DFT results

ωB97M-V//ωB97X-D3(BJ) gives the gas-phase dissociative electron attachment e⁻ + ZrF4(OMe2) → ZrF4⁻ + Me2O (remark: not checked against measurements) a thermochemical threshold energy at 0 K of 0.32 eV.